the (010) monoclinic SrTlO2Br surface in P2_1/m (film thickness 4.4 Å) was studied in HSE03, where its conduction band minimum below the vacuum level equals 2.9 eV.
A Fe_Ni center in monoclinic Pt3Ni2CuAl6 in P2/m (1 of 4 replaced) was studied in DFT-HSE06 (remark: doubtful), where its energy of substitution equals 1.0 eV.
CrMn2Ni in Fm-3m was studied in MEAM (force field), where its compression modulus equals 160 GPa.
Te substituting for Br in a sheet of Sc2O2ClBr (1 in 4) was studied in DFT-PBEsol, where its total spin moment per cell equals 1 μ_B and its highest spin magnetic moment among all atomic sites equals 0.504 μ_B.
Within DFT-HSE06, a Cd_Al center in rhombohedral CaAl2B2O7 in R32 (1 of 8 replaced) is found to have a calculated max. energy gap near EF of 4.100 eV, a calculated E_LUMO − E_HOMO of 1.760 eV, a total spin moment per cell of 1 μ_B and a highest spin magnetic moment among all atomic sites of 0.766 μ_B.
monoclinic CaTl2Br4 in C2/m was studied in DFT-HSE06, where its separation of the closest pair of atoms equals 2.872 angstrom.
Within DFT-r2SCAN, the (10-10) hexagonal PtAu surface in P6_3/mmc (film thickness 14.5 Å) is found to have a surface energy σ of 1.1 J/m².
A V_Zr (q = 0) center (site 1 of 5) in tetragonal HfZr12Al3 in P4/mmm (32 atoms/cell) was studied in DFT-PBEsol, where its near-Fermi-level density of states (DOS, window half-width ≈ 0.4 eV) equals 1.049 states/eV per atom.
The (010) surface of Sr2ZrSnO6 in P21/c (8.7 Å film) was studied in r²SCAN+D3(BJ)-ATM, where its ionization potential equals 6.2 eV.
A (110)-oriented film of YPd2Sn (≈7-Å-thick layer) was studied in rev-vdW-DF2, where its calculated band gap equals 0.0 eV.
Ge substituting for Si (next to 4 Pt, 3 Si and 3 Ti) in TiPtSi2 in Pmn21 (1 in 16) was studied in DFT-PBEsol, where its energy of substitution equals 0.6 eV.
The (110) surface of BeCdSe2 in I-42d (8.0 Å film) was studied in DFT-r2SCAN, where its ionization potential equals 6.2 eV.
Within DFT-HSE06, the (110) monoclinic TiPt2CuAl2 surface in P2/m (film thickness 3.8 Å) (remark: doubtful) is found to have a near-Fermi-level density of states (DOS, window half-width ≈ 0.2 eV) of 0.451 states/eV per atom.
the (110) full-Heusler Ba2AuSb surface (film thickness 5.7 Å) was studied in DFT-PBEsol, where its surface energy σ equals 0.5 J/m².
tetragonal Ba3Tm2O5Cl2 in I4/mmm was studied in DFT-HSE06 (remark: doubtful), where its calculated max. energy gap near EF equals 5.079 eV.
Within DFT-r2SCAN, trigonal Y6GaSb2 in P31m is found to have a near-Fermi-level density of states (DOS, window half-width ≈ 0.4 eV) of 1.226 states/eV per atom.